Calculated properties

- Ag2MgSnS4 in I-42m: PET-OMat-S (machine-learned potential) lowest ω_opt(Γ) (< 0 if imaginary) 40.61 cm-1
- PbSnZn2Te4 in P3m1: PET-MAD-S 1.6 (machine-learned potential) lowest ω_opt(Γ) (< 0 if imaginary) -33.45 cm-1
- Au8Li in I4/mmm: LDA lowest ω_opt(Γ) (< 0 if imaginary) 62.80 cm-1
- Zn5Sc3 in Cmmm: r2SCAN lowest ω_opt(Γ) (< 0 if imaginary) 20.09 cm-1